Simulation summary

crystal, functional, remark, result
Hf₃₅.₂Al₃.₉O₃₀.₅N₃₀.₅ glass, r²SCAN+rVV10, a learned potential made the glass, harmonic phonon specific heat at 100 K 0.110 J/g·K; harmonic phonon specific heat at 150 K 0.160 J/g·K; harmonic phonon specific heat at 200 K 0.201 J/g·K; harmonic phonon specific heat at 250 K 0.232 J/g·K; harmonic phonon specific heat at 300 K 0.255 J/g·K; harmonic phonon specific heat at 400 K 0.285 J/g·K
amorphous Sb27Ge21As14S38, r²SCAN+rVV10, a learned potential made the glass, harmonic phonon specific heat at 500 K 0.343 J/g·K; harmonic phonon specific heat at 600 K 0.346 J/g·K
amorphous W50B37Si8Ta5, r²SCAN, a learned potential made the glass, harmonic phonon specific heat at 100 K 0.101 J/g·K; harmonic phonon specific heat at 150 K 0.134 J/g·K; harmonic phonon specific heat at 200 K 0.157 J/g·K; harmonic phonon specific heat at 250 K 0.174 J/g·K; harmonic phonon specific heat at 300 K 0.187 J/g·K; harmonic phonon specific heat at 400 K 0.203 J/g·K
ZTO glass (Zn:Sn = 65:35), r²SCAN+rVV10, a learned potential made the glass, harmonic phonon specific heat at 100 K 0.199 J/g·K; harmonic phonon specific heat at 150 K 0.286 J/g·K; harmonic phonon specific heat at 200 K 0.353 J/g·K; harmonic phonon specific heat at 250 K 0.401 J/g·K; harmonic phonon specific heat at 300 K 0.436 J/g·K; harmonic phonon specific heat at 400 K 0.479 J/g·K
"S-In-Ge glass (10 at.% In and 5 at.% Ge, balance S)", r²SCAN+rVV10, a learned potential made the glass, harmonic phonon specific heat at 500 K 0.561 J/g·K; harmonic phonon specific heat at 600 K 0.569 J/g·K
amorphous Al68La32 oxide, r²SCAN+rVV10, a learned potential made the glass, harmonic phonon specific heat at 500 K 0.620 J/g·K; harmonic phonon specific heat at 600 K 0.646 J/g·K
ZTO glass (Zn:Sn = 75:25), r²SCAN+rVV10, a learned potential made the glass, harmonic phonon specific heat at 100 K 0.210 J/g·K; harmonic phonon specific heat at 150 K 0.299 J/g·K; harmonic phonon specific heat at 200 K 0.367 J/g·K; harmonic phonon specific heat at 250 K 0.416 J/g·K; harmonic phonon specific heat at 300 K 0.451 J/g·K; harmonic phonon specific heat at 400 K 0.494 J/g·K
"Ge-Si-Te-Se glass (23 at.% Si, 20 at.% Te and 13 at.% Se, balance Ge)", r²SCAN+rVV10, a learned potential made the glass, harmonic phonon specific heat at 100 K 0.206 J/g·K; harmonic phonon specific heat at 150 K 0.255 J/g·K; harmonic phonon specific heat at 200 K 0.283 J/g·K; harmonic phonon specific heat at 250 K 0.299 J/g·K; harmonic phonon specific heat at 300 K 0.309 J/g·K; harmonic phonon specific heat at 400 K 0.320 J/g·K
boron magnesium silicon oxide glass (B₀.₅Mg₀.₄Si₀.₁O₁.₃₅), r²SCAN+rVV10, a learned potential made the glass, harmonic phonon specific heat at 100 K 0.314 J/g·K; harmonic phonon specific heat at 150 K 0.497 J/g·K; harmonic phonon specific heat at 200 K 0.650 J/g·K; harmonic phonon specific heat at 250 K 0.776 J/g·K; harmonic phonon specific heat at 300 K 0.881 J/g·K; harmonic phonon specific heat at 400 K 1.04 J/g·K
"glassy Fe-B-Hf (18 at.% B and 16 at.% Hf, balance Fe)", r²SCAN, a learned potential made the glass, harmonic phonon specific heat at 100 K 0.182 J/g·K; harmonic phonon specific heat at 150 K 0.246 J/g·K; harmonic phonon specific heat at 200 K 0.284 J/g·K; harmonic phonon specific heat at 250 K 0.308 J/g·K; harmonic phonon specific heat at 300 K 0.323 J/g·K; harmonic phonon specific heat at 400 K 0.342 J/g·K
amorphous Zr50Bi37Ti13 oxide, r²SCAN+rVV10, a learned potential made the glass, harmonic phonon specific heat at 100 K 0.157 J/g·K; harmonic phonon specific heat at 150 K 0.229 J/g·K; harmonic phonon specific heat at 200 K 0.283 J/g·K; harmonic phonon specific heat at 250 K 0.322 J/g·K; harmonic phonon specific heat at 300 K 0.349 J/g·K; harmonic phonon specific heat at 400 K 0.384 J/g·K
Zr-Bi-Ti-O glass (cation ratio Zr:Bi:Ti = 86:9:5), r²SCAN+rVV10, a learned potential made the glass, harmonic phonon specific heat at 100 K 0.169 J/g·K; harmonic phonon specific heat at 150 K 0.264 J/g·K; harmonic phonon specific heat at 200 K 0.338 J/g·K; harmonic phonon specific heat at 250 K 0.392 J/g·K; harmonic phonon specific heat at 300 K 0.431 J/g·K; harmonic phonon specific heat at 400 K 0.480 J/g·K
"glassy Co-Fe-B-Si (23 at.% Fe, 21 at.% B and 14 at.% Si, balance Co)", r²SCAN, a learned potential made the glass, harmonic phonon specific heat at 500 K 0.532 J/g·K; harmonic phonon specific heat at 600 K 0.544 J/g·K
(Hf₀.₇₂Si₀.₂₈)O₂ glass, r²SCAN+rVV10, a learned potential made the glass, harmonic phonon specific heat at 100 K 0.129 J/g·K; harmonic phonon specific heat at 150 K 0.193 J/g·K; harmonic phonon specific heat at 200 K 0.244 J/g·K; harmonic phonon specific heat at 250 K 0.284 J/g·K; harmonic phonon specific heat at 300 K 0.315 J/g·K; harmonic phonon specific heat at 400 K 0.357 J/g·K
"glassy Co-P-Zr-Si (20 at.% P, 15 at.% Zr and 5 at.% Si, balance Co)", r²SCAN, a learned potential made the glass, harmonic phonon specific heat at 100 K 0.223 J/g·K; harmonic phonon specific heat at 150 K 0.306 J/g·K; harmonic phonon specific heat at 200 K 0.352 J/g·K; harmonic phonon specific heat at 250 K 0.379 J/g·K; harmonic phonon specific heat at 300 K 0.396 J/g·K; harmonic phonon specific heat at 400 K 0.414 J/g·K
Hf-Nb-O glass (cation ratio Hf:Nb = 94:6), r²SCAN+rVV10, a learned potential made the glass, harmonic phonon specific heat at 100 K 0.116 J/g·K; harmonic phonon specific heat at 150 K 0.173 J/g·K; harmonic phonon specific heat at 200 K 0.218 J/g·K; harmonic phonon specific heat at 250 K 0.252 J/g·K; harmonic phonon specific heat at 300 K 0.277 J/g·K; harmonic phonon specific heat at 400 K 0.309 J/g·K
Ta-Si-O glass (cation ratio Ta:Si = 78:22), r²SCAN+rVV10, a learned potential made the glass, harmonic phonon specific heat at 500 K 0.391 J/g·K; harmonic phonon specific heat at 600 K 0.408 J/g·K
Si-B-O glass (cation ratio Si:B = 82:18), r²SCAN+rVV10, a learned potential made the glass; the cells have voids, harmonic phonon specific heat at 100 K 0.274 J/g·K; harmonic phonon specific heat at 150 K 0.422 J/g·K; harmonic phonon specific heat at 200 K 0.550 J/g·K; harmonic phonon specific heat at 250 K 0.658 J/g·K; harmonic phonon specific heat at 300 K 0.752 J/g·K; harmonic phonon specific heat at 400 K 0.898 J/g·K
"As-Se-Ga glass (33 at.% Se and 17 at.% Ga, balance As)", r²SCAN+rVV10, a learned potential made the glass, harmonic phonon specific heat at 500 K 0.324 J/g·K; harmonic phonon specific heat at 600 K 0.326 J/g·K
Hf₂₀.₈Si₁₇.₇O₃₀.₈N₃₀.₈ glass, r²SCAN+rVV10, a learned potential made the glass, harmonic phonon specific heat at 500 K 0.407 J/g·K; harmonic phonon specific heat at 600 K 0.428 J/g·K
aluminum silicon boron oxide glass (Al₀.₅₅Si₀.₂₆B₀.₁₉O₁.₆₃), r²SCAN+rVV10, a learned potential made the glass, harmonic phonon specific heat at 500 K 1.03 J/g·K; harmonic phonon specific heat at 600 K 1.10 J/g·K
"Se-Ge-Sb-Te glass (21 at.% Ge, 10 at.% Sb and 9 at.% Te, balance Se)", r²SCAN+rVV10, a learned potential made the glass, harmonic phonon specific heat at 100 K 0.204 J/g·K; harmonic phonon specific heat at 150 K 0.241 J/g·K; harmonic phonon specific heat at 200 K 0.259 J/g·K; harmonic phonon specific heat at 250 K 0.269 J/g·K; harmonic phonon specific heat at 300 K 0.275 J/g·K; harmonic phonon specific heat at 400 K 0.281 J/g·K
Si₄₀.₆Al₂.₁O₂.₉N₅₄.₄ glass, r²SCAN+rVV10, a learned potential made the glass, harmonic phonon specific heat at 500 K 0.956 J/g·K; harmonic phonon specific heat at 600 K 1.03 J/g·K
"Se-S-Ge glass (33 at.% S and 28 at.% Ge, balance Se)", r²SCAN+rVV10, a learned potential made the glass, harmonic phonon specific heat at 500 K 0.390 J/g·K; harmonic phonon specific heat at 600 K 0.394 J/g·K